DFT results

| Compound | System | Method | Remark | Result |
|---|---|---|---|---|
| bare In0.5Ga0.5As(110) | etch step *AsH + HF(g) → F (on 1 Ga) + *AsH-H (HF splitting its H-F bond; once the site has reacted with 1 HF), 1.46 nm² cell | r2SCAN+rVV10 | its k-points omit Γ, so the gap may be too wide; the alloy is an ordered stand-in | slab valence band maximum (VBM) including surface states, relative to vacuum, before reaction -5.59 eV; lowest unoccupied level of the slab relative to the vacuum level before reaction -3.93 eV |
| α-cristobalite SiO2(101) with 4.9 single silanols per nm² | reaction O-H* + SiH3Cl → O-SiH3* + HCl (first ligand exchange), 1.63 nm² cell | r2SCAN+rVV10 | - | highest occupied orbital energy E_HOMO of the unreacted slab (vacuum level at zero) -8.31 eV; slab LUMO energy relative to vacuum before the reaction step -1.59 eV; Δμ_z per cell at the TS relative to the surface before reaction (z along the outward normal) -0.25 e Å |
| Cl-covered Si₀.₅Ge₀.₅(100) surface (2×1, 1 Cl on each dimer atom) | etch step (*Ge)GeCl3 → *GeCl + GeCl2(g) (GeCl2 leaving; once the site has reacted with 2 HCl), at the Ge whose 2.15 Å and 2.49 Å bonds rupture, initially bound to Cl at 2.15, 2.15 and 2.16 Å and to Ge at 2.49 Å, lateral cell area 1.22 nm² | r2SCAN+rVV10 | includes the strain of a crowded layer; its k-points omit Γ, so the gap may be too wide; one random arrangement of the alloy | slab valence band maximum (VBM) including surface states, relative to vacuum, before reaction -6.39 eV; lowest unoccupied level of the slab relative to the vacuum level before reaction -4.73 eV |
| β-Si₃N₄(0001) (NH₂: 6.0 nm⁻², NH: 6.0 nm⁻²) | etch step (*N)2(*NH)SiBr + HCl(g) → (*N)2SiBrCl···*NH2 (HCl adding across the Si-N back bond (to *NH)), in-plane cell area of 1.50 nm² | r2SCAN+rVV10 | - | slab valence band maximum (VBM) including surface states, relative to vacuum, before reaction -4.57 eV; lowest unoccupied level of the slab relative to the vacuum level before reaction -0.64 eV |
| H/Ge(110) at a coverage of one H on every top-layer Ge atom | etch step (*Ge)Ge(OH)3 + H2O(g) → *GeH + Ge(OH)4(g) (H2O breaking the last Ge-Ge back bond; once the site has reacted with 2 H2O), in-plane cell area of 1.36 nm² | r2SCAN+rVV10 | its k-points omit Γ, so the gap may be too wide; may include the relief of strain in an etched pit; other bonds change too | highest occupied orbital energy ε_HOMO of the slab relative to E_vac (post-step, any volatile product removed) -5.01 eV; vacuum-aligned lowest unoccupied level of the product slab, free of gaseous products -2.83 eV |
| AlN(101̄0) surface with one OH on every surface Al atom and one H on every surface N atom | etch step *Al + *NH + HF(g) + HF(g) → *Al-F + *NH-H + HF(g) (HF splitting its H-F bond over Al and NH, with a second HF as the proton's relay), in-plane cell area of 0.93 nm² | r2SCAN+rVV10 | the surface is metastable, as it has a lower form | slab valence band maximum (VBM) including surface states, relative to vacuum, before reaction -6.95 eV; lowest unoccupied level of the slab relative to the vacuum level before reaction -1.85 eV |
| monoclinic ZrO₂(001) bearing 7.5 bridging OH per nm² (hydroxylated) | reaction O-Ti(OiPr)3* + H2O → O-Ti(OH)(OiPr)2* + iPrOH (co-reactant's ligand exchange; following O-H* + Ti(OiPr)4 → O-Ti(OiPr)3* + iPrOH; the grafted Ti is bonded to two O and one OH of the surface), simulation cell of area 1.07 nm² | r2SCAN+rVV10 | - | highest occupied orbital energy E_HOMO of the reacted slab (vacuum level at zero, any gaseous product desorbed) -6.25 eV; lowest unoccupied energy level of the product slab with respect to vacuum, without any gaseous by-product -2.22 eV; change in outward dipole moment per cell from the pre-reaction to the post-reaction surface (any gaseous product removed) 0.11 e Å |
| H/Si(110) at a coverage of one H on every top-layer Si atom | etch step (*Si)(*SiH)2SiBr + HBr(g) → (*Si)(*SiH)SiBr2 + *SiH2 (HBr breaking the Si-Si chain bond), in-plane cell area of 1.25 nm² | r2SCAN+rVV10 | its k-points omit Γ, so the gap may be too wide | slab valence band maximum (VBM) including surface states, relative to vacuum, before reaction -5.47 eV; lowest unoccupied level of the slab relative to the vacuum level before reaction -3.39 eV; highest occupied orbital energy ε_HOMO of the slab relative to E_vac (post-step, any volatile product removed) -5.57 eV; vacuum-aligned lowest unoccupied level of the product slab, free of gaseous products -3.57 eV |
| hydroxylated α-Al2O3(0001), with 15.3 bridging OH per nm² | reaction O-H* + Ti(OMe)4 → O-Ti(OMe)3* + MeOH (first ligand exchange), 1.37 nm² cell | r2SCAN+rVV10 | - | highest occupied orbital energy E_HOMO of the reacted slab (vacuum level at zero, any gaseous product desorbed) -5.94 eV; lowest unoccupied energy level of the product slab with respect to vacuum, without any gaseous by-product -1.68 eV; change in outward dipole moment per cell from the pre-reaction to the post-reaction surface (any gaseous product removed) -0.28 e Å |
| GaN(101̄0) surface with one NH₂ on every surface Ga atom and one H on every surface N atom | etch step *Ga + *NH2 + HI(g) → *Ga-I + NH3(g) (HI turning NH2 into NH3), in-plane cell area of 0.99 nm² | r2SCAN+rVV10 | - | slab valence band maximum (VBM) including surface states, relative to vacuum, before reaction -5.09 eV; lowest unoccupied level of the slab relative to the vacuum level before reaction -2.53 eV; highest occupied orbital energy ε_HOMO of the slab relative to E_vac (post-step, any volatile product removed) -5.55 eV; vacuum-aligned lowest unoccupied level of the product slab, free of gaseous products -2.98 eV |
| hydroxylated monoclinic-phase HfO₂(1̄11) at 2.3 terminal OH, 2.3 bridging OH and 2.3 H₂O per nm² | reaction O-H* + TiCl4 → O-TiCl3* + HCl (first ligand exchange), simulation cell of area 1.31 nm² | r2SCAN+rVV10 | - | highest occupied orbital energy E_HOMO of the unreacted slab (vacuum level at zero) -6.56 eV; slab LUMO energy relative to vacuum before the reaction step -1.74 eV |
| AlN(0001) under H coverage | neutral Sb atom on N's site, H atop 3 of 4 outermost atoms, 1.00 nm² lateral cell | r2SCAN+rVV10 | includes a rearrangement of the surface; its k-points omit Γ, so the gap may be too wide | HOMO energy of the slab with Sb in the second atomic layer vs. vacuum -6.99 eV; E_LUMO of the slab with Sb in the second atomic layer, referenced to the vacuum level -4.45 eV; highest occupied level of the slab (with Sb in the fourth atomic layer, relative to vacuum) -7.50 eV; lowest unoccupied level of the slab (with Sb in the fourth atomic layer, relative to vacuum) -4.44 eV |
| pristine GaSb(110) | etch step *SbH2 + *SbH → *Sb + SbH3(g) (SbH3 forming from SbH2 and a neighbouring SbH; once the site has reacted with 3 HCl), in-plane cell area of 1.58 nm² | r2SCAN+rVV10 | its k-points omit Γ, so the gap may be too wide; the initial surface may have a lower form | slab valence band maximum (VBM) including surface states, relative to vacuum, before reaction -5.62 eV; lowest unoccupied level of the slab relative to the vacuum level before reaction -4.30 eV |
| hexagonal La₂O₃(0001) with no adsorbates | etch step HF(g) → F (on 1 La) + H (on 1 O) (HF splitting its H-F bond, starting over La and O), in-plane cell area of 1.20 nm² | r2SCAN+rVV10 | - | slab valence band maximum (VBM) including surface states, relative to vacuum, before reaction -5.80 eV; lowest unoccupied level of the slab relative to the vacuum level before reaction -1.34 eV; shift in the cell's outward dipole moment in the adsorbed-product state, referenced to the surface before the step -0.36 e Å |